amorphous In-Zn oxide (In:Zn = 1:5), Zn atom (bonded to 4 O; 3.39 Å from the defect) at an O vacancy holding one H (charge +1; as H on metal; the missing O was bonded to 2 In and 2 Zn; nearest metals Zn at 2.0 Å, In at 2.2 Å, Zn at 2.3 Å, In at 2.4 Å and In at 2.8 Å) by r2SCAN meta-GGA (remark: not checked against measurements; a learned potential made the glass; without the cell's charged background, about 0.2 eV higher per unit of positive charge; with the core hole its sign may differ) -> initial-state ΔBE(Zn 1s) vs. the Zn mean in the defect-free film -0.23 eV, Zn 1s binding energy shift without final-state effects, relative to the same atom in the absence of the defect 0.02 eV
amorphous Ga-Zn oxide (Ga:Zn = 1:2), Zn atom (bonded to 4 O; 3.87 Å from the defect) at an O vacancy holding one H (charge -1; as H on metal; the missing O was bonded to 3 Ga; nearest metals Ga at 1.5 Å, Ga at 1.9 Å, Ga at 2.0 Å, Zn at 2.5 Å and Zn at 3.4 Å) by r2SCAN meta-GGA (remark: not checked against measurements; a learned potential made the glass; it may ionize in a larger cell; metals trap two of the electrons, and in HSE06 such forms are almost never as stable as charge +1; without the cell's charged background, about 0.2 eV higher per unit of positive charge; with the core hole its sign may differ) -> initial-state ΔBE(Zn 1s) vs. the Zn mean in the defect-free film -0.92 eV, Zn 1s binding energy shift without final-state effects, relative to the same atom in the absence of the defect -0.22 eV
amorphous Ga-Zn oxide (Ga:Zn = 1:5), Zn atom (bonded to 4 O; 3.69 Å from the defect) at interstitial H (charge -1; as H on metal; nearest metals Zn at 1.6 Å, Zn at 1.7 Å, Zn at 2.4 Å, Zn at 2.4 Å and Zn at 3.0 Å) by r2SCAN meta-GGA (remark: not checked against measurements; a learned potential made the glass; usually not the lowest form at this charge; without the cell's charged background, about 0.2 eV higher per unit of positive charge; with the core hole its sign may differ) -> initial-state ΔBE(Zn 1s) vs. the Zn mean in the defect-free film -0.01 eV, Zn 1s binding energy shift without final-state effects, relative to the same atom in the absence of the defect 0.02 eV
amorphous indium-zinc oxide (2:1 In:Zn), Zn atom (bonded to 4 O; 3.36 Å from the defect) at interstitial H (charge +1; as a hydroxyl; nearest metals Zn at 2.4 Å, In at 2.8 Å, In at 2.8 Å, In at 2.9 Å and In at 3.2 Å) by r2SCAN meta-GGA (remark: not checked against measurements; a learned potential made the glass; without the cell's charged background, about 0.2 eV higher per unit of positive charge; with the core hole its sign may differ) -> initial-state ΔBE(Zn 1s) vs. the Zn mean in the defect-free film 0.35 eV, Zn 1s binding energy shift without final-state effects, relative to the same atom in the absence of the defect 0.00 eV